{"compound": "YTaBr₇Cl", "space_group": "P1, #1", "method": "PET-OMat-S+D3(BJ) (machine-learned potential)", "B0 [GPa]": 11}
{"compound": "PtPdAuIn", "space_group": "Pmm2, #25", "method": "PBE", "B0 [GPa]": 151}